Calculations on low-temperature monoclinic barium bismuth oxide (P21/c, no. 14) with r2SCAN yield a calculated least direct gap with spin-orbit coupling of 1.23 eV.
Calculations on LiRaSb (P63/mmc, no. 194) with r²SCAN+rVV10 yield a calculated least direct gap with spin-orbit coupling of 1.01 eV.
With r²SCAN+rVV10, we obtain for CaWO4·2H2O (C2/c, no. 15) a calculated least direct gap with spin-orbit coupling of 5.47 eV.
Calculations on KNaAuP (P21/m, no. 11) with r²SCAN+rVV10 yield a calculated least direct gap with spin-orbit coupling of 0.90 eV.
Calculations on K3Os(SO2)(CN)4·H2O (P-1, no. 2) with r²SCAN+rVV10 yield a calculated least direct gap with spin-orbit coupling of 2.57 eV.
Calculations on Cs2TlGa3F12 (R-3m) with r2SCAN yield a calculated least direct gap with spin-orbit coupling of 5.30 eV.
With r²SCAN+rVV10, we obtain for Ba11InSb9 (Iba2, no. 45) a calculated least direct gap with spin-orbit coupling of 1.01 eV.
With r2SCAN, we obtain for AuTeO4 (C2/m, no. 12) a calculated least direct gap with spin-orbit coupling of 0.70 eV.
With r2SCAN, we obtain for K4Ta2O7 (C2/m, no. 12) a calculated least direct gap with spin-orbit coupling of 4.41 eV.
With r2SCAN, we obtain for SrPbBi2TiNb2O12 (I4mm, no. 107) a calculated least direct gap with spin-orbit coupling of 2.27 eV.
Calculations on Rb2PbHg2Se4 (C2/m) with r²SCAN+rVV10 yield a calculated least direct gap with spin-orbit coupling of 1.46 eV.
Calculations on NaAgPbBr4 (Imma, no. 74) with r²SCAN+rVV10 yield a calculated least direct gap with spin-orbit coupling of 2.80 eV.